DFT results

According to hybrid DFT (HSE06), interstitial hydrogen near the HfO2/Si(001) heterointerface (a-HfO2, 0.6 Å from interface 2 (bottom Si(001) face against HfO2), 1 O neighbours for q = +1, 1 Si neighbours for q = -1) (remark: one site in one model) has a total spin moment in charge state +1 of 0.00 μ_B, a minimum bond length at the H atom (H–O bond), charge state +1 of 0.977 Å and a q_IAO(H), charge state +1 of 0.41 e.

At the r2SCAN on r2SCAN+rVV10 geometries level, intact adsorbed (1,3-cyclohexadiene)(methylcyclopentadienyl)iridium on (101) surface of α-cristobalite SiO2 with a single-silanol density of 4.9 nm⁻² (coverage 0.61 × 10¹⁴ cm⁻²) shows an adsorption-induced vacuum level shift ΔE_vac (relative to the surface without adsorbate) of -0.39 eV.

At the PBEsol ΔSCF on r2SCAN geometries level, a Ti atom (bonded to 1 H at 1.82 Å and 3 N at 2.05 to 2.11 Å; bonded to the added H; in the electrode's outer plane that the polarization points towards) at interstitial H (1.8 Å into the orthorhombic Hf0.5Zr0.5O2 from the electrode's outer plane that the polarization points towards) in a stack of TiN(111)/o-Hf0.5Zr0.5O2/TiN(111) capacitor (remark: atoms' shifts narrowly missed their lab check; one small model of the interface; the stack's own moments are left out) shows a ΔBE (Ti 2p, same atom, with defect minus without) of 0.14 eV, an initial-state Ti 2p binding energy shift relative to the same atom in the defect-free structure of 0.11 eV and a ΔEB^final(Ti 2p), screening term only, vs. the same atom without the defect of 0.03 eV.

At the DFT (r2SCAN) level, scandium substituting for hafnium neighboring tungsten substituting for hafnium in hafnium zirconate [Pc] (polar orthorhombic phase, Hf and Zr in alternate (001) planes, charge +1, atom: W with 7 O at 1.81 to 2.21 Å, part of the defect) shows a ground-state q_Bader(W) of 3.04 e.

At the r2SCAN on HSE06 geometries level, manganese substituting for gallium neighboring zinc substituting for gallium in wurtzite gallium(III) nitride [P63mc] (charge 0, spin 3/2, about Cs symmetry, nucleus: Zn with 4 N at 2.00 to 2.13 Å, part of the defect, 3.2 Å from the atom with the most spin) shows a ⁶⁷Zn quadrupolar coupling constant CQ of 22.1 MHz and a Voronoi spin population of the atom of 0.002 electrons.

According to HSE06-D3(BJ)//r2SCAN+rVV10, the etch step *Zn + *OH + HF(g) + NH3(g) → *Zn-F + H2O(g) + NH3(g) (HF turning OH into H2O, with NH3 as the proton's relay, with its F going to Zn) on amorphous InGaZnO4 slab with an areal density of 6.9 OH per nm² (1.16 nm^2 surface supercell) (remark: not checked against measurements; one patch of a glass that a learned potential made; the surface is metastable, as it has a lower form) has a total adsorption energy of both molecules before reaction, negative if bound of -1.43 eV, a ΔE (separated reactants → separated products) of 0.25 eV and a ΔE_rxn (separated reactants → separated products, most favourable site found) of -0.28 eV.

According to r2SCAN+rVV10, a C atom (bonded to 2 F and C, and to Ge of the surface) of intact adsorbed hexafluorobutadiene on buckled-dimer Si0.5Ge0.5(100)p(2×2) surface without adsorbates (coverage 0.82 × 10¹⁴ cm⁻²) (remark: one random arrangement of the alloy) has a minimum C–F bond length of 1.36 Å, a max. C-F bond distance of 1.38 Å, an interatomic distance between bonded C atoms of 1.50 Å, an adsorbate–substrate bond distance d(C–Ge) of 2.02 Å and a height h above the top non-H atom of the adsorbate-free slab of 1.5 Å.

According to r2SCAN+rVV10, the reaction Si-Si + H2 → Si-H + H-Si of one molecule with one Si-Si bond in amorphous Si40O70 (SiOₓ, x = 1.75) (lowest value found among bonds of this type) (remark: this method missed its lab check on reaction energies; the glass is a bond-switching model) has a reaction energy ΔE referenced to the isolated molecule and the bare glass, negative if favorable of -0.14 eV.

At the LAK ΔSCF on r2SCAN geometries level, an O atom (neighbours Ga at 1.89 Å (which has 4 O), Ga at 1.90 Å (3 O), In at 2.14 Å (5 O), In at 2.45 Å (6 O); 2.51 Å from the defect) at an O vacancy holding one H (charge +1; as H on metal; the missing O was bonded to 2 In and 2 Ga; nearest metals Ga at 1.8 Å, Ga at 2.1 Å, In at 2.5 Å, In at 2.6 Å and In at 3.6 Å) in amorphous In-Ga-Zn oxide (In:Ga:Zn = 3:2:1) (remark: not checked against measurements; a learned potential made the glass; without the cell's charged background, about 0.2 eV higher per unit of positive charge) shows a XPS chemical shift ΔEb of the O 1s level relative to its mean in the defect-free film of 0.88 eV.

According to rev-vdW-DF2, COOH adsorbed on Ir(111) precovered with 2.9 CH2CHCH2 per nm² (1.03 nm² cell) (remark: this method missed its lab check on clean surfaces) has a formation energy E_f with respect to gaseous H2O, CH4 and H2 of 1.08 eV and a change in adsorption energy relative to the clean surface (positive = weaker binding) of 0.05 eV.

According to TASK, a Si vacancy near the interface of pseudomorphic Si on Si0.75Ge0.25(001) (2.0 Å from interface 1 into the Si, bonded to 4 Si atoms) (remark: one site in one model; shallow levels aren't counted; a nearby site is lower; a lower state of another sort isn't counted) has a stable charge state at the VBM of Si0.75Ge0.25 of 0.00 e and an equilibrium charge state with EF at the conduction band edge of Si0.75Ge0.25 of -2 e.

At the DFT (r2SCAN) level, an interstitial boron atom neighboring a vacancy in aluminium [Fm-3m] shows a relaxation volume in a 216-site supercell of 4.4 Å3, a nearest defect atom–Al distance of 2.10 Å and a B–vacancy-centre distance of 1.85 Å.

According to hybrid DFT (HSE06), a normal Si–Si bond carrying an added N atom close to the Si(001)/Si4O5N2 interface (distance from interface 1 into the Si: 1.0 Å) (remark: one site in one model; this method missed its lab check) has an isotropic hyperfine coupling constant A_iso of the 14N nucleus with the most spin density, charge state 0 of 12.8 MHz.

According to DD-PBE0 on HSE06 geometries, boron substituting for aluminum neighboring magnesium substituting for aluminum in wurtzite aluminium nitride [P63mc] (charge +1, spin 1, about Cs symmetry, nucleus: N with 3 Al at 1.91 Å and 1 Mg at 2.35 Å, 5.21 Å from the atom with the most spin) has an isotropic part of the nitrogen-14 hyperfine tensor of 8.09 MHz, a ¹⁴N anisotropic hyperfine constant b (A∥ = a + 2b) of 15.8 MHz, an e²Qq/h (¹⁴N) of 5.42 MHz and a Voronoi spin population of the atom of 0.677 electrons.

According to r2SCAN on HSE06 geometries, Au on Ge's site in diamond-cubic Ge [Fd-3m] (at the measured lattice, charge -2, spin 1/2, about Cs symmetry, nucleus: Ge with 3 Ge at 2.41 to 2.46 Å and 1 Au at 2.42 Å, 3.89 Å from the atom with the most spin, mean of 2 alike) (remark: sensitive to the k-mesh; the isotropic part lacks core polarization) has a ⁷³Ge Fermi contact hyperfine interaction of -15.4 MHz and an anisotropic ⁷³Ge hyperfine coupling constant b (A∥ = a + 2b) of -2.22 MHz.

At the r2SCAN on HSE06 geometries level, cadmium substituting for indium in bixbyite indium sesquioxide [Ia-3] (charge +1, spin 1, on the In site with 6 O at a mean 2.19 Å, about C2 symmetry, nucleus: O with 3 In at 2.16 to 2.19 Å and 1 Cd at 2.25 Å, 2.84 Å from the atom with the most spin, mean of 2 alike) (remark: a lower, rearranged state exists; in a test radical the isotropic part was over 25% off the all-electron value) shows an isotropic ¹⁷O hyperfine constant A_iso of -8.88 MHz and an axial component of the ¹⁷O hyperfine tensor, (A∥ − A_iso)/2 of -11.4 MHz.

According to hybrid DFT (HSE06), Hf-site Zn near the a-HfO2/a-InGaZn4O7 interface (1.9 Å into amorphous HfO2 from interface 2, site bonded to 8 O, EF at the VBM of amorphous InGaZn4O7, vs hcp Zn and hcp Hf) (remark: one site in one model; includes a wider rearrangement of the stack; a hybrid's energy for a metal is a doubtful reference; not checked against measurements) has a formation energy, charge state -2 of 12.31 eV.

According to hybrid DFT (HSE06), oxygen vacancy (V_O) in the vicinity of the HfSiO4/Si(001) interface (a-HfSiO4, 0.4 Å from interface 1 = upper Si(001) surface in contact with HfSiO4) (remark: one site in one model; one charge is only metastable; this method missed its lab check) has an Et − Ev (+1/0), Si of -0.04 eV.

According to r2SCAN with HSE06 band edges, tin substituting for sulfur in zincblende zinc(II) sulfide (remark: a further charge may be stable) has a highest stable defect charge state of 4 e and a minimum stable charge state of -2 e.

At the hybrid DFT (HSE06) level, a regular Si-Si bond with added H and OH near the interface of SiO2 on Si(001) (model 3) (distance from interface 1 into the Si: 1.6 Å) (remark: one site in one model; its depth differs with its charge) shows a total spin moment in charge state 0 of 0.00 μ_B.

At the DFT (LDA) level, a bilayer of ZrSSe (S-Zr-Se from the bottom) on GaSe in AbbA BcA stacking (sites lettered from the bottom, anions in capitals, strained to a common lattice) (remark: not checked against measurements) shows an energy of the valence band top measured from the vacuum level above of -6.023 eV and an EC − E_vac,top of -5.476 eV.

At the r2SCAN+rVV10 level, a single Zr adatom on clean InP(110) (remark: the adatom is metastable, as it's lower once it enters or rearranges the surface; it lies within the top layers, so is no ordinary adatom) shows a closest P separation at the energetically most favourable adsorption site of 2.52 Å, a perpendicular height over the clean surface's highest atom, in the most favorable site of -0.09 Å, a Bader charge in the ground-state adsorption site of 1.52 e and an absolute value of the Hirshfeld-projected spin moment on the adatom, most stable site of 0.00 μ_B.

According to r2SCAN ΔSCF on r2SCAN+rVV10 geometries, an O atom (bonded to C; 3.7 Å above the adsorbate-free surface's top heavy atom) of intact adsorbed Mo(CO)6 on bare m-HfO2(001) surface (coverage 0.95 × 10¹⁴ cm⁻²) (remark: its lab check passed, but had no case like this; the surface is metastable, as it has a lower form; a bond of the surface opens) has an O 1s binding energy (referenced to the vacuum level of the adsorbate-free surface, calibrated to one measured line) of 538.90 eV, an EB(O 1s) − EB(substrate O 1s) of 2.85 eV, an O 1s core-level shift excluding final-state screening, relative to the same line of the substrate of 2.09 eV and a screening component of the substrate-referenced oxygen 1s binding-energy shift of 0.76 eV.

At the r2SCAN with half a core hole level, an O atom (neighbours Zn at 1.95 Å (which has 4 O), Zn at 1.96 Å (4 O), Zn at 2.01 Å (4 O), Zn at 2.07 Å (4 O)) in amorphous GaZnO_x (Ga/Zn = 1/5) (melt-quench model no. 6, without defects, 1 eV smearing, energy calibration from the experimental ZnO peak position) (remark: not checked against measurements; a learned potential made the glass) shows an O K-edge absorption cross section at the 1st of 2 peaks of 1.06 Mb and a cross section at the 2nd of 2 maxima in the O K-edge NEXAFS of 0.96 Mb.

At the harmonic transition-state theory on optB88-vdW//rev-vdW-DF2 level, the reaction MoHCp(CO)3* → MoHCp(CO)2* + CO* on Mo(110) precovered with 11.4 H per nm² (cell cross-section 1.75 nm^2) (remark: the same calculation in rev-vdW-DF2 missed its lab check on clean surfaces' barriers; it may split as it lands; the saddle has no imaginary mode on a rigid slab; DFT didn't follow the whole path; the saddle is mainly another motion than the bond's breaking; may be too fast, as any rise to the separated fragments isn't counted) shows a log₁₀ of the forward rate constant kf (s⁻¹) at 200 °C of 12.3, a log₁₀ of the forward rate constant kf (s⁻¹) at 300 °C of 12.5 and a log₁₀ of the forward rate constant kf (s⁻¹) at 400 °C of 12.6.

According to LAK on r2SCAN+rVV10 geometries, 2H-WS2 (P63/mmc) with Hf on 4.17% of the W sites (7.7×10²⁰ cm⁻³) (bulk layered crystal, periodic array of neutral dopants, at the undoped r2SCAN+rVV10 lattice, no spin-orbit coupling) (remark: not checked against measurements; its carriers just fill a band of the ordered array, and might be free in a random alloy) has a VBM energy of the doped crystal relative to the pristine VBM, after alignment at the host cores of 0.149 eV, an unfolded weight at the valence band edge Ev of 88 %, a Hf character of the VBM of 3.1 %, a dopant-induced CB edge shift (host-core reference) of 0.051 eV, a remaining spectral weight at the bottom of the conduction band of 95 % and a percentage contribution of hafnium to the conduction band minimum (CBM) of 0.4 %.

According to ωB97M-V/SMD//B3LYP-D4 with no outer waters, [Cu(CH2N5)2(OH)(H2O)2]⁻ dissolved in water (square pyramidal, doublet, ligand bound by 2 ring N; ligand, in any protonation state: 5-aminotetrazolate) has a ligand ring N–Cu Wiberg bond order of 0.25, a WBI(Cu–OH) of 0.31, a minimum Cu–water Wiberg bond order of 0.04 and a highest WBI among the Cu–H2O bonds of 0.13.

At the PBEsol on HSE06 geometries level, titanium substituting for zirconium neighboring an interstitial fluorine atom in m-zirconium oxide (charge -2, spin 1/2, about C1 symmetry, nucleus: Zr with 7 O at 2.03 to 2.33 Å, 3.74 Å from the atom with the most spin) shows a Voronoi spin population of the atom of 0.013 electrons.

According to r2SCAN+rVV10, the reaction Sb(CH3)3(g) → Sb(CH3)2* + CH3* (dissociative adsorption) at two atoms of one trimer (bare As and bare As) on clean GaAs(111)B-2×2 (1.66 nm² cell) (remark: not checked against measurements) has an adsorption energy prior to reaction, negative for binding of -0.54 eV and a reaction energy at the most stable site found, from separated reactants to product of -0.60 eV.

At the PBEsol on HSE06 geometries level, iron substituting for gallium neighboring sulfur substituting for oxygen in β-gallia (charge +2, spin 5/2, on the O site with 3 Ga at a mean 1.91 Å and the Ga site with 6 O at a mean 2.00 Å, about C1 symmetry, nucleus: S with 1 O at 1.67 Å, 2 Ga at 2.25 to 2.37 Å and 1 Fe at 2.63 Å, part of the defect, 2.63 Å from the atom with the most spin) shows a ³³S nuclear quadrupole coupling constant of -51.8 MHz and a Voronoi spin population of the atom of 0.086 electrons.

At the HSE06 on r2SCAN+rVV10 geometries level, B-Lu co-doped wurtzite AlN with 4.17% B and 4.17% Lu on the cation sites (cell relaxed to zero stress, single Al44B2Lu2N48 SQS, all units switched together via the layered hexagonal phase) shows a calculated Eg (at the transition state) of 4.11 eV.

According to PBE0-D3(BJ) on r2SCAN+rVV10 geometries, the reaction Si-C + HCl → Si-Cl + H-C of one molecule with one Si-C bond in amorphous silicon oxycarbide with 9% C and no H (modelled as Si42C10O64) (at one 1.89 Å bond picked as typical, with the attacked Si bonded to 3 O and 1 C, and the leaving C to 4 Si at angles of 107°, 114° and 117° to the bond) (remark: barely checked against measurements; the glass is a bond-switching model; probably about 0.2 eV too low, to judge by coupled cluster on molecules) has a TS energy (relative to the isolated molecule and bare glass) of 2.79 eV and an activation energy Ea from the lowest-energy pre-reaction state at the bond of 1.85 eV.